r2SCAN gives TiPdNiAu(100) (I-4m2, #119) (5.8 Å film) a γ_surf of 2.1 J/m².
PET-OMat-S (machine-learned potential) gives Mn2SnF6 (P-31m, #162) a cell volume per atom of 16 Å³/atom.
vdW-DF2 predicts that Mg3Sc4Al(110) (P4/mmm, #123) (7.4 Å film) (remark: doubtful: it includes the strain energy of another functional's geometry) has a γ_surf of 1.0 J/m².
PET-OMat-S (machine-learned potential) predicts that K2PbSSe (P21/m) (remark: without LO-TO splitting) has a top zone-centre optical mode of 275 cm⁻¹.
PBEsol predicts that Rb(Ba) in Ba2ScRuO6 (Fm-3m, #225) (1 in 6) (remark: not the ground state) has a substitutional energy of 3.7 eV.
HSE06 predicts that CdHg2SeTe2(100) (Imm2, #44) (6.8 Å film) has a calculated energy band gap of 1.4 eV.
OFR2 gives a neutral Li interstitial in ZrSnS3Te (P3m1) (24-atom cell) a density of states within about 0.4 eV of the Fermi energy of 0.264 states/eV per atom.
vdW-DF-cx gives the (010) surface of La5CoAu2 (Pbam) (12.4 Å film) a work function of 1.9 eV.
r2SCAN gives Sc4RuIr3 (I4/mmm, #139) a density of states within about 0.4 eV of the Fermi energy of 0.285 states/eV per atom.
PBEsol+D3 gives K2PbSeTe(010) (P2_1/m, #11) (6.8 Å film) a calculated energy band gap of 1.8 eV.
MACE-MPA-0 (machine-learned potential) predicts that the (010) surface of GeO2 (Pna21) (14.3 Å film) has a γ_surf of 1.3 J/m².
r2SCAN gives CoNiCu2 (P-6m2) a lattice parameter a of 2.475 Å and a lattice parameter c of 16.70 Å.
HSE06 predicts that MgPrGa (P-62m, #189) has a density of states within about 0.2 eV of the Fermi energy of 0.128 states/eV per atom, a spin polarisation in the vicinity of the Fermi level of 16.45 % and a largest on-site spin moment of 2.016 Bohr magnetons.
optB88-vdW gives Hf8Al (I4/mmm, #139) (remark: doubtful: it includes the strain energy of another functional's geometry) a formation energy from the elements of -0.1 eV per atom.
AM05 gives I substituting for Te in La3Te4 (I-43d) (1 in 16) (remark: doubtful: it includes the strain energy of another functional's geometry) a substitutional energy of 0.6 eV.
HSE06 gives a two-dimensional crystal of GeI2 (P-3m1, #164) (2 layers) a calculated energy band gap of 2.7 eV.
PBEsol gives Ti5Rh3 (P4/mmm, #123) a density of states within about 0.4 eV of the Fermi energy of 0.843 states/eV per atom.
optPBE-vdW gives CaAg2 (C2/c, #15) a calculated energy band gap of 0.0 eV.
SevenNet-l3i5 (machine-learned potential) predicts that Ru3Ir2Co (P-3m1, #164) has a Hill shear modulus of 90.92 GPa, an aggregate Young's modulus Y (VRH) of 241.4 GPa, a c11 of 429.6 GPa, a c12 of 207.9 GPa, a c13 of 123.1 GPa and a c33 of 361.6 GPa.
HSEsol gives LiPoO2Br(010) (P2_1/m, #11) (4.1 Å film) an E_vac − E_VBM of 7.5 eV.
PET-MAD-S 1.6 (machine-learned potential) predicts that CdZn3S2Te2 (P3m1) has a c44 of 20.73 GPa, a ν (Hill average) of 0.310, a longitudinal wave velocity of the polycrystalline aggregate of 4.119 km s⁻¹, a polycrystalline transverse sound velocity of 2.159 km s⁻¹ and an elastic-constant Debye temperature TD of 244.5 K.
r2SCAN gives Te(Se)^{0} in a sheet of Te2As2Se (60-atom cell) a thickness between the outermost atoms of 6.696 Å, an average outward displacement of the defect's nearest neighbors of 0.072 Å and a largest displacement of a host atom of 0.093 Å.
LDA (VWN) gives RuPt4Pd (P4/mmm, #123) a density of states within about 0.4 eV of the Fermi energy of 1.287 states/eV per atom.
HSE06+D3 gives MgSnSi2O6 (R3, #146) a cell volume per atom of 13 Å³/atom.
GAM predicts that Ag(Ga) in Ti2GaN (P6_3/mmc, #194) (1 in 8) has a density of states within about 0.4 eV of the Fermi energy of 0.459 states/eV per atom.
HSE06 predicts that Ti4Pd(001) (I4/mmm, #139) (8.5 Å film) has a calculated energy band gap of 0.0 eV.
PBEsol+SOC predicts that the (110) surface of MnAuCuAl (F-43m) (4.3 Å film) has a calculated energy band gap of 0.0 eV.
PBEsol gives ordered Si0.5Sn0.5(100) (Pmna, #53) (6.3 Å film, hydrogen-capped) an E_vac − E_VBM of 4.7 eV.
r2SCAN+rVV10 gives HfNi3Zn2 (P-3m1) a density of states within about 0.4 eV of the Fermi energy of 0.567 states/eV per atom.
HSE06 gives the (11-20) surface of AgBr3 (R-3m) (6.3 Å film) a CBM depth below vacuum of 5.1 eV.
OFR2 gives N(i)^{0} in Z phase (NbCrN) (24-atom cell, from the pure elements) (remark: doubtful: it includes the strain energy of another functional's geometry) a formation enthalpy of -0.2 eV.
PBEsol+SOC predicts that CaMg8Y3 (P3m1) has a density of states within about 0.4 eV of the Fermi energy of 0.996 states/eV per atom.